{"compound": "Re9C2N", "space_group": "P-62m, hexagonal", "method": "HSE06", "volume [Å³/atom]": 12.1}
{"compound": "TiZr2S2Se4", "space_group": "C2/m, monoclinic", "method": "rVV10", "lowest optical phonon at the zone centre (negative if imaginary) [cm⁻¹]": -77.47}
{"compound": "Sc2Ni2Si", "space_group": "Immm, orthorhombic", "system": "-1.5% biaxial strain in the (001) plane", "method": "LDA", "volume [Å³/atom]": 14.3}
{"compound": "Rb2ZrClI5", "space_group": "I4mm, tetragonal", "method": "r2SCAN", "volume [Å³/atom]": 42.5}
{"compound": "MgCdO2", "space_group": "R-3m", "system": "+0.8% biaxial strain in the (0001) plane", "method": "PET-OMAD-S (machine-learned potential)", "energy relative to the unstrained cell [meV/atom]": 1.174, "mean in-plane stress, positive in tension [GPa]": 2.056}
{"compound": "Cd3SnSe4", "space_group": "I-42m", "system": "+2% uniaxial strain along [100], other dimensions held", "method": "HSE06", "theoretical band gap [eV]": 1.57}
{"compound": "FeRh2In", "space_group": "P4/mmm", "system": "at 3 GPa", "method": "TASK", "density of states within about 0.2 eV of the Fermi level [states/eV per atom]": 0.567, "mean Fermi velocity [10⁵ m/s]": 3.376, "spin polarisation near the Fermi level [%]": -45.52, "largest spin moment on one atom [μB]": 3.586}
{"compound": "ordered Sc0.5In0.5N", "space_group": "Amm2, orthorhombic", "method": "PET-OMAD-S (machine-learned potential)", "remark": "without LO-TO splitting", "top optical phonon [cm-1]": 564}